First-principles data

GGA-PBEsol gives CuAu₃Hf₂ [P4mm, #99] a room-temperature resistivity of 65.5 uOhm cm.

r²SCAN gives Ir₃WTi₄ [I4/mmm, #139] a room-temperature resistivity of 32.3 uOhm cm.

r²SCAN predicts that MoHfP [P6̄2m, #189] has a room-temperature resistivity of 44.7 uOhm cm.

GGA-PBEsol predicts that AlZn₇ [P6̄m2, #187] has a room-temperature resistivity of 13.6 uOhm cm.